[Au(C2H3O2)2]⁻ in aqueous solution, linear, singlet, ligand bound by 2 carboxyl O; ligand, in any protonation state: acetate by B3LYP-D4/C-PCM with no outer waters → ZPE correction 263.4 kJ mol⁻¹, gold coordination number (CN) 2